DFT results

formula, symmetry, system, theory, remark, result
H₂Cd₂O₂BrCl, P3m1, 3 + 3 superlattice, PBEsol, -, hole eff. mass (directional harmonic avg.) 0.875 m0
rhombohedral LaAlO₃, -, -, PBEsol, doubtful, hole eff. mass (directional harmonic avg.) 1.614 m0
cubic SrSnO₃, Pm3̄m, -, PBE, doubtful, hole eff. mass (directional harmonic avg.) 1.034 m0
Cs₂IBr, Pmma, 4 + 4 superlattice, PBEsol, -, hole eff. mass (directional harmonic avg.) 0.962 m0
InGaAl₂N₄, Pm, 2 + 2 superlattice, PBEsol, -, hole eff. mass (directional harmonic avg.) 0.732 m0
Ge2N2O, Cmc21, -, PBE, -, hole eff. mass (directional harmonic avg.) 1.539 m0
rock-salt CaTe, -, -, PBE, -, hole eff. mass (directional harmonic avg.) 0.309 m0
TaNbO₄F₂, P4/mmm, 1 + 1 superlattice, AM05, doubtful, hole eff. mass (directional harmonic avg.) 1.756 m0
Mg₂CdZnSe₂S₂, C2/m, 2 + 2 superlattice, revPBE, -, hole eff. mass (directional harmonic avg.) 0.471 m0
CdZnSe₂, P4̄m2, -, PBEsol, -, hole eff. mass (directional harmonic avg.) 0.187 m0
CdHgTe₂, P2, 2 + 2 superlattice, PBE, doubtful: the gap is so narrow that the bands may be inverted, hole eff. mass (directional harmonic avg.) 0.506 m0
TaO₂F, P4/mmm, -, PBEsol, doubtful, hole eff. mass (directional harmonic avg.) 1.732 m0
Na₂BiSbS₃Te, Cm, 2 + 2 superlattice, PBE, -, hole eff. mass (directional harmonic avg.) 1.353 m0
CsLaHf₂O₆, Amm2, -, r2SCAN, -, hole eff. mass (directional harmonic avg.) 1.386 m0
HfGeO₄, Cmmm, -, PBE, -, hole eff. mass (directional harmonic avg.) 1.652 m0
ZnPbHg2S2Te2, P3m1, 1 + 1 superlattice, r2SCAN, doubtful: the gap is so narrow that the bands may be inverted, hole eff. mass (directional harmonic avg.) 0.394 m0
Zn₆SSe₅, Cm, -, GLLB-SC, -, hole eff. mass (directional harmonic avg.) 0.293 m0
NaLiTa₂O₆, R3, -, PBE, -, hole eff. mass (directional harmonic avg.) 2.425 m0
Mg₂Zn₂S₃Se, Cm, 2 + 2 superlattice, PBE, -, hole eff. mass (directional harmonic avg.) 0.485 m0
AlGaPAs, R3m, -, GLLB-SC, -, hole eff. mass (directional harmonic avg.) 0.255 m0
Cs₂Na₂TeS, P4mm, 1 + 1 superlattice, PBE+D3(BJ), -, hole eff. mass (directional harmonic avg.) 1.060 m0; arithmetic mean of the Voigt and Reuss shear moduli 9.76 GPa; Young's modulus (Voigt–Reuss–Hill average) 25.06 GPa; Γ-point frequency of the computational cell's topmost phonon branch 198.8 cm⁻¹; Poisson's ratio νH in the Hill approximation 0.285; longitudinal wave velocity of the polycrystalline aggregate 2.909 km s⁻¹
MoSeTe, P6̄m2, -, LDA, -, hole eff. mass (directional harmonic avg.) 0.771 m0
ZnCdTe2, P3m1, 4 + 4 superlattice, PBE, -, hole eff. mass (directional harmonic avg.) 0.219 m0
Mg₂TlInH₆, P4/mmm, 2 + 2 superlattice, PBE, doubtful: the gap is so narrow that the bands may be inverted, hole eff. mass (directional harmonic avg.) 0.363 m0